{"compound": "amorphous indium zinc oxide with an atomic In:Zn ratio of 1:5", "system": "Zn atom (with a share of the trapped electrons; neighbours O at 1.93, 1.98 and 2.07 Å; nearest metal Zn at 2.43 Å; 1.5 Å from the defect) at an O vacancy (charge 0; the missing O was bonded to 1 In and 3 Zn; nearest metals Zn at 1.3 Å, Zn at 1.5 Å, Zn at 2.1 Å, In at 2.6 Å and In at 3.4 Å)", "method": "DFT (r2SCAN)", "remark": "not checked against measurements; a learned potential made the glass; includes a lasting rearrangement of the glass; with the core hole its sign may differ", "initial-state contribution to the Zn 1s binding energy shift from the average over Zn atoms in the defect-free film [eV]": 0.50, "defect-induced initial-state shift in the Zn 1s binding energy of the same atom [eV]": 0.74}
{"compound": "a-In–Ga–Zn–O with cation ratio In:Ga:Zn = 1:4:1", "system": "Zn atom (bonded to 4 O and 1 H; to 5 O without the defect; 1.84 Å from the defect) at interstitial H (charge -1; as H on metal; nearest metals Ga at 1.7 Å, Zn at 1.8 Å, Ga at 2.8 Å, Ga at 3.0 Å and Ga at 3.1 Å)", "method": "DFT (r2SCAN)", "remark": "not checked against measurements; a learned potential made the glass; usually not the lowest form at this charge; without the cell's charged background, about 0.2 eV higher per unit of positive charge; with the core hole its sign may differ", "initial-state contribution to the Zn 1s binding energy shift from the average over Zn atoms in the defect-free film [eV]": 0.11, "defect-induced initial-state shift in the Zn 1s binding energy of the same atom [eV]": -0.19}
{"compound": "amorphous Ga-Zn oxide (Ga:Zn = 2:1)", "system": "Zn atom (bonded to 4 O; to 3 O without the defect; 3.70 Å from the defect) at an O vacancy holding one H (charge -1; as H on metal; the missing O was bonded to 2 Ga and 1 Zn; nearest metals Ga at 1.8 Å, Ga at 1.9 Å, Ga at 3.1 Å, Ga at 3.1 Å and Zn at 3.3 Å)", "method": "DFT (r2SCAN)", "remark": "not checked against measurements; a learned potential made the glass; metals trap two of the electrons; without the cell's charged background, about 0.2 eV higher per unit of positive charge; with the core hole its sign may differ", "initial-state contribution to the Zn 1s binding energy shift from the average over Zn atoms in the defect-free film [eV]": -0.21, "defect-induced initial-state shift in the Zn 1s binding energy of the same atom [eV]": -0.55}
{"compound": "a-In–Ga–Zn–O with cation ratio In:Ga:Zn = 4:1:1", "system": "Zn atom (bonded to 4 O; 3.44 Å from the defect) at an O vacancy (charge 0; the missing O was bonded to 3 In; nearest metals In at 1.7 Å, In at 2.1 Å, In at 2.5 Å, In at 3.1 Å and In at 3.1 Å)", "method": "DFT (r2SCAN)", "remark": "not checked against measurements; a learned potential made the glass; it may ionize in a larger cell; with the core hole its sign may differ", "initial-state contribution to the Zn 1s binding energy shift from the average over Zn atoms in the defect-free film [eV]": 0.27, "defect-induced initial-state shift in the Zn 1s binding energy of the same atom [eV]": -0.02}